First-principles data

formula; symmetry; case; method; remark; result
PbSb2O6-type CaSb2O6; P-31m; (11-20) surface, 7.9 Å film; GGA-PBEsol; -; ionization potential 7.16 eV
skutterudite EuRu4P12; -; neutral Ru-on-P antisite (RuP), 34-atom supercell, referenced to the pure elements; r²SCAN; doubtful: it includes the strain energy of another functional's geometry; defect formation enthalpy ΔH_f 3.10 eV
GaAl2N3; P3m1; Hg substituting for Ga, 1 in 4; GGA-PBEsol; -; "cell parameter a 3.146 Å; c-axis lattice parameter 7.799 Å; average distance from the dopant site to its 4 nearest neighbors 2.189 Å; change in average atomic volume 3.358 %"
tetragonal Ag2NiSn; P4/nmm, #129; (100) surface plane, thickness t = 6.2 Å; r²SCAN; -; mean density of states in a window of roughly ±0.2 eV centred on E_F 0.496 states/eV per atom
cubic HfSiO4; F-43m, #216; neutral Hf-site vacancy (VHf), 24-atom supercell; GGA-PBE; -; "net μ_spin per cell 4.003 μB; largest local magnetic moment (spin contribution) 0.675 μB"
TiPtSe2Te2; Pm; -; rev-vdW-DF2; -; mean density of states in a window of roughly ±0.4 eV centred on E_F 0.346 states/eV per atom
orthorhombic YTlBr4; Cmmm, #65; (010) surface plane, thickness t = 15.7 Å; GGA-PBE; -; conduction band minimum below the vacuum level 3.51 eV
Au; -; (311) slab, with a thickness of about 9 Å; GGA-PBE; -; mean density of states in a window of roughly ±0.2 eV centred on E_F 0.320 states/eV per atom
tetragonal Na4H3F; P4/mmm, #123; (110) surface plane, thickness t = 7.1 Å; GGA-PBEsol; -; specific surface energy 0.24 J m⁻²
MoRuAl4; Cmmm; -; GGA-PBE; -; "cell parameter a 4.548 Å; b-axis length 8.532 Å; c-axis lattice parameter 4.564 Å; ρ 5.720 g/cm^3; avg. NN distance r_NN 2.646 Å; shortest interatomic contact 2.643 Å"
orthorhombic Au2O3; Fdd2, #43; neutral interstitial H (H_i), 30-atom simulation cell, Au-rich chemical potentials; PET-OMAD-S+D3(BJ) (machine-learned potential); -; defect formation enthalpy ΔH_f -0.96 eV
rhombohedral InBPSb; R3m, #160; neutral B-site vacancy (VB), 28-atom supercell, referenced to the pure elements; r²SCAN; -; defect formation enthalpy ΔH_f 1.01 eV